a Si dangling bond (backed by two Ge and one Si) near the interface of HfO2/SiO2 on Si0.75Ge0.25(001) strained to Si, 0.6 Å into the Si0.75Ge0.25 from interface 4, the lower (001) face of Si0.75Ge0.25 against SiO2, total charge +1, reaction: Si-H → bare Si + H on a nearby anion by DFT-HSE06 (remark: one path at one site in one model; the products have a lower arrangement; this method missed its lab check) -> final-state energy relative to the neutral passivated site and a hole at the Si0.75Ge0.25 valence-band maximum 1.57 eV